DFT results

When a shorted capacitor of wurtzite Al0.67Sc0.33N (0001) between Ti-ended TiN(111) electrodes (8 cation planes thick, ordered alloy with zigzag chains of the rarer cation, rock-salt TiN strained to fit the film, abrupt single-domain model, with Nb in place of the metal of the electrode's first plane at its top interface, polarized away from the top interface) is calculated with RPBE on r²SCAN+rVV10 geometries (remark: not checked against measurements; the electrode is strained by up to 5.6%), the normal component of the electric field within the film (negative if directed against the polarisation) is 5.6 MV/cm.

When the etch step CH3Cl(g) → CH3 (on 1 O) + Cl (on 1 Al) (CH3Cl breaking its C-Cl bond) on bare (1$\bar{1}$02) surface of α-Al$_2$O$_3$ (simulation box with 1.22 nm² in-plane area) is calculated with r²SCAN+rVV10, the highest occupied level of the slab relative to the vacuum level before reaction is -6.57 eV, the lowest unoccupied orbital energy of the initial slab on the absolute vacuum scale is -1.81 eV and the Δμ$_z$ per cell (TS − initial surface, z pointing out of the surface) is -0.02 e Å.

When In-O bond scission by aqueous HF$_2$⁻ in In(OH)$_2$(H$_2$O)-OSi(OH)$_3$ (a model cluster for In silicate) (microsolvated by 3 additional H2O, etchant at 1 M, associative route (new group binds the metal first), not the lowest identified) is calculated with r²SCAN-D4/SMD//B3LYP-D4 (remark: this method missed its lab check; the metal has fewer neighbors than in many solids, so may react far more easily than its film; the metal may hold too few waters; ωB97M-V's barriers on metals are below measured ones; forms with a further bridge, which can be much lower, were left out), the Gibbs free energy of activation ΔG‡ at 25 °C for the greatest climb from the reactants or any previously reached minimum is 33.1 kJ mol⁻¹.

We ran PW6B95-D3(BJ)//ωB97X-D3(BJ) on the insertion NbF$_5$(g) + GeH$_2$(g) → Nb(GeH$_2$F)F$_4$(g) (remark: the same calculation in ωB97M-V missed its lab check on transition metals' reaction enthalpies; the bond is only partly broken in the product) and found that its ΔH$_{rxn}$ at 298 K is -90.7 kJ mol⁻¹.

When the ligand transfer F* + HBr → Br* + HF, which hands Br to the added Zr atom (originally bonded to 6 F) on β-ZrF4(100) with one added ZrF4 unit (1.54 nm² cell) is calculated with HSE06-D3(BJ)//r²SCAN+rVV10 (remark: not checked against measurements), the adsorption energy before reaction (negative if bound) is -0.51 eV, the reaction energy ΔE = E(separated products) − E(separated reactants) is 0.17 eV, the energy change from the separated reactants to the products as adsorbed, desorption not included is -0.32 eV and the E$_{des}$ of the gaseous product is 0.49 eV.

We ran DD-r²SCAN on a substitutional Pd impurity at the Ti site in rutile (TiO$_2$) (spin state with total moment 1 μB for defect charge -1 and 2 μB for defect charge -2) (remark: depends on the cell's size; the host also self-traps holes; from an extrapolated curve; such barriers missed their lab check, and real ones can be far lower) and found that its classical h⁺ capture barrier (CCD curve crossing, q$_{initial}$ = -2) is 0.21 eV.

When the aqueous GeF$_3$-OGe(OH)$_3$ + HF + H$_3$O⁺ reaction (Ge–O cleavage, GeO$_2$ cluster model) (with 3 extra water molecules treated explicitly, 1 mol L⁻¹ preassembled etchant, via an associative pathway) is calculated with LC-ωPBE-D3(BJ)/SMD//B3LYP-D4 (remark: this method missed its lab check; the change with temperature is unreliable), the common logarithm of the transition-state theory (TST) rate per bond per second with 1 molar pre-associated etchant at 80 °C is 6.5.

We ran HSE06 on r²SCAN+rVV10 geometries on monoclinic (P21/c) Hf0.5Zr0.5O2 with Ti on 12.5% of the cation sites (clamped to the polar phase's (001) plane at -2% biaxial strain, in its own lowest orientation, one quasi-random Hf14Zr14Ti4O64 cell) (remark: not checked against measurements) and found that its calculated VBM–CBM gap (counting any defect levels) is 4.73 eV.